monoclinic Zn6MgO7 [C2/m, No. 12] was studied in r2SCAN (remark: doubtful), where its harmonic mean of the directional hole effective masses equals 0.889 m₀.
BaTiS3 [R3m] was studied in PBE, where its harmonic mean of the directional hole effective masses equals 0.529 m₀, its arithmetic mean of the Voigt and Reuss shear moduli equals 23.21 GPa, its VRH Young's modulus equals 61.01 GPa, its relative total energy (Amm2 phase taken as zero) equals -1.07 meV per atom and its Poisson's ratio (Voigt–Reuss–Hill average) equals 0.314.
Within rev-vdW-DF2, monoclinic W4S3Se4Te [Cm, No. 8] (under uniaxial strain of +0.8% in the [010] direction) is found to have a harmonic mean of the directional hole effective masses of 0.907 m₀, a strain-induced change in total energy of 0.714 meV per atom and a uniaxial stress (tension positive) of 1.470 GPa.
ferroelectric lithium metaniobate [R3c, No. 161] (ε_biax = +0.75% in the (0001) plane) was studied in PBE, where its harmonic mean of the directional hole effective masses equals 2.131 m₀, its strain-induced change in total energy equals 0.663 meV per atom and its average of the two in-plane principal stresses (tension taken as positive) equals 1.519 GPa.
chalcopyrite copper aluminium disulphide [I-42d, No. 122] (under uniaxial strain of +4.5% in the [100] direction) was studied in PW91, where its harmonic mean of the directional hole effective masses equals 0.741 m₀. Measurements on unstrained CuAlS2 (I-42d) find a hole mass of 1.1 m_e (single crystal, heavy holes, topmost valence band V1, from exciton translation mass 1.0-1.3, exciton reflectivity analysis).
Within r2SCAN, antifluorite dimagnesium stannide [Fm-3m, No. 225] (under 3 GPa pressure) (remark: doubtful: the gap is so narrow that the bands may be inverted) is found to have a harmonic mean of the directional hole effective masses of 0.194 m₀. In the lab, Mg2Sn (antifluorite, Fm-3m) at ambient pressure shows a hole mass of 1.3 m_e.
Within PBEsol, monoclinic TaGaBa4O8 [C2/m, No. 12] (under uniaxial strain of +2.4% in the [100] direction) (remark: doubtful) is found to have a harmonic mean of the directional hole effective masses of 3.075 m₀.
Within r2SCAN, orthorhombic lead(II) zirconate (PbZrO3) [Amm2, No. 38] (ε_biax = -1.6% in the (001) plane) is found to have a harmonic mean of the directional hole effective masses of 0.592 m₀ and an average of the two in-plane principal stresses (tension taken as positive) of -4.503 GPa.
rhombohedral GaInSc2O6 [R3, No. 146] (under uniaxial strain of +3% in the [1-100] direction) was studied in r2SCAN (remark: doubtful), where its harmonic mean of the directional hole effective masses equals 1.994 m₀.
Pb2ZrHfO6 [P4mm] was studied in r2SCAN, where its harmonic mean of the directional hole effective masses equals 0.590 m₀.
Within RPBE, anatase titanium(IV) oxide [I41/amd, No. 141] (+1% biaxial strain in (110), no Poisson relaxation) (remark: doubtful) is found to have a harmonic mean of the directional hole effective masses of 1.534 m₀. Experimentally, unstrained TiO2 (anatase, I41/amd) has a hole mass of 0.8 m_e (298 K).
rhombohedral Zr3Si3N8 [R3, No. 146] (ε_biax = -1.5% in the (0001) plane) was studied in TPSS, where its harmonic mean of the directional hole effective masses equals 1.486 m₀.
Within PBEsol, orthorhombic TiZrPbSnO6 [Pmm2, No. 25] is found to have a harmonic mean of the directional hole effective masses of 0.480 m₀.
Within r2SCAN, trigonal AlGaBN3 [P3m1, No. 156] (under 6 GPa pressure) is found to have a harmonic mean of the directional hole effective masses of 0.578 m₀.
Within PBE, Sc2GaIn3N6 [Cm] (-2% biaxial strain in the (100) plane) (remark: doubtful) is found to have a harmonic mean of the directional hole effective masses of 0.483 m₀.
Within PBEsol, trigonal AlIn5N6 [P31m, No. 157] (remark: doubtful: the gap is so narrow that the bands may be inverted) is found to have a harmonic mean of the directional hole effective masses of 0.127 m₀.
trigonal Zn4Se3Te [P3m1, No. 156] was studied in LDA, where its harmonic mean of the directional hole effective masses equals 0.236 m₀, its arithmetic mean of the Voigt and Reuss shear moduli equals 28.97 GPa, its VRH Young's modulus equals 75.78 GPa, its second-order elastic constant C11 equals 106.8 GPa and its second-order elastic constant C12 equals 49.33 GPa.
cubic PbHfO3 [Pm-3m] was studied in GLLB-SC, where its harmonic mean of the directional hole effective masses equals 0.600 m₀.
orthorhombic zirconium disulphide (ZrS2) [Pca21, No. 29] (under uniaxial strain of +0.75% in the [100] direction) was studied in RPBE, where its harmonic mean of the directional hole effective masses equals 0.367 m₀.
KSbF6 [P42/mcm] was studied in WC (remark: doubtful), where its harmonic mean of the directional hole effective masses equals 7.001 m₀.
Within r²SCAN+rVV10, rhombohedral zirconium nitride iodide (ZrNI) [R-3m, No. 166] (ε_biax = -1.5% in the (0001) plane) is found to have a harmonic mean of the directional hole effective masses of 0.568 m₀, a strain-induced change in total energy of 6.957 meV per atom and an average of the two in-plane principal stresses (tension taken as positive) of -3.556 GPa.
Within r²SCAN+D3(BJ), ZrBr4 [P2/c] (on the lattice of ZrCl4) is found to have a harmonic mean of the directional hole effective masses of 0.747 m₀.
monoclinic GeMgO2 [P21/m, No. 11] (in the unit cell of SnMgO2) was studied in PBE+D3(BJ), where its harmonic mean of the directional hole effective masses equals 1.019 m₀.
tetragonal B2PN [P-4m2, No. 115] was studied in GFN1-xTB (tight binding), where its harmonic mean of the directional hole effective masses equals 0.401 m₀, its arithmetic mean of the Voigt and Reuss shear moduli equals 190.8 GPa, its VRH Young's modulus equals 450.6 GPa, its second-order elastic constant C11 equals 512.4 GPa and its second-order elastic constant C12 equals 48.36 GPa.
orthorhombic GeSi3 [Pmn21, No. 31] (ε_biax = +0.75% in the (001) plane) was studied in PBEsol, where its harmonic mean of the directional hole effective masses equals 0.181 m₀, its strain-induced change in total energy equals 1.110 meV per atom and its average of the two in-plane principal stresses (tension taken as positive) equals 1.172 GPa.
orthorhombic TlRbTe [Pnma, No. 62] was studied in PBEsol, where its harmonic mean of the directional hole effective masses equals 1.046 m₀.
layered MnLi2O3 was studied in PBE+U (remark: doubtful), where its harmonic mean of the directional hole effective masses equals 1.987 m₀.
Within r2SCAN, rhombohedral ZnMgSe2 [R-3m, No. 166] (remark: doubtful) is found to have a harmonic mean of the directional hole effective masses of 0.572 m₀.
Within PBEsol, GaBO2Se [Ima2] is found to have a harmonic mean of the directional hole effective masses of 2.456 m₀.
trigonal Cd3Mg3SeTe5 [P3m1, No. 156] ([11-20], [1-100] shear strain component = +1.5%) was studied in PBE, where its harmonic mean of the directional hole effective masses equals 0.328 m₀, its strain-induced change in total energy equals 0.308 meV per atom and its shear stress component equals 0.188 GPa.
Within r2SCAN, trigonal AlCu2ScO4 [P-3m1, No. 164] (remark: doubtful) is found to have a harmonic mean of the directional hole effective masses of 1.377 m₀.
Within rev-vdW-DF2, WMoO6 [Pm] (-2% biaxial strain in the (001) plane) (remark: doubtful) is found to have a harmonic mean of the directional hole effective masses of 1.681 m₀ and a strain-induced change in total energy of 10.51 meV per atom.